{"compound": "Ta2MoCo9", "space_group": "#164", "system": "(0001) slab, 12.4 Å slab", "method": "DFT (r2SCAN)", "mean NN distance [Å]": 2.468, "film thickness (nucleus to nucleus) [Å]": 10.26, "minimum nearest-neighbour distance [Å]": 2.404}
{"compound": "GdScGe", "space_group": "#139", "system": "(100) slab, 4.2 Å slab", "method": "DFT (r2SCAN)", "remark": "doubtful", "density of electronic states g(E) within roughly 0.2 eV on either side of the Fermi level [states/eV per atom]": 0.661, "spin polarization around the Fermi energy [%]": 74.23}
{"compound": "cubic Nb3Sn", "system": "Y substitutional on Nb (Y_Nb), 1 in every 24 substituted", "method": "AM05", "density of electronic states g(E) within roughly 0.4 eV on either side of the Fermi level [states/eV per atom]": 1.137}
{"compound": "1T-NbSe2", "system": "vanadium substitutional on Nb, 1 in every 9 substituted", "method": "DFT (PBEsol)", "remark": "doubtful", "total spin magnetic moment of the cell [μ_B]": 1.745}
{"compound": "TaPd2", "space_group": "#139", "method": "DFT-LDA", "density of electronic states g(E) within roughly 0.2 eV on either side of the Fermi level [states/eV per atom]": 0.547, "average electron speed at the Fermi level [10⁵ m/s]": 3.879}
{"compound": "MgY3Ag4", "space_group": "#123", "system": "Sr substitutional on Y (Sr_Y) (site 3 of 3), 1 in every 12 substituted", "method": "DFT (r2SCAN)", "density of electronic states g(E) within roughly 0.4 eV on either side of the Fermi level [states/eV per atom]": 0.684}
{"compound": "Cd7HgS7Se", "space_group": "#160", "system": "neutral S self-interstitial (S_i), supercell size: 48 atoms", "method": "LC-ωPBE", "theoretical largest energy gap near the Fermi level [eV]": 5.927, "theoretical energy separation between the highest filled and lowest empty states [eV]": 5.927}
{"compound": "Zn2Sn2GeO8", "space_group": "#12", "method": "AM05", "theoretical direct band gap [eV]": 1.726}
{"compound": "TaSn4Se10", "space_group": "#164", "system": "Nb substitutional on Sn (Nb_Sn) (site 2 of 2), 1 in every 12 substituted", "method": "r2SCAN+D3(BJ)", "density of electronic states g(E) within roughly 0.4 eV on either side of the Fermi level [states/eV per atom]": 0.212}
{"compound": "Ag2HgSnSTe3", "space_group": "#8", "method": "DFT (r2SCAN)", "mean atomic volume [Å³ per atom]": 31.3}
{"compound": "Zr2Ta2Rh", "space_group": "#139", "system": "(110) slab, 4.7 Å slab", "method": "hybrid DFT (HSE06)", "remark": "doubtful: it includes the strain energy of another functional's geometry", "specific surface energy [J/m²]": 2.08}
{"compound": "WVO4", "space_group": "#109", "system": "(110) slab, 4.7 Å slab", "method": "DFT (r2SCAN)", "net spin moment [μ_B/atom]": 0.17}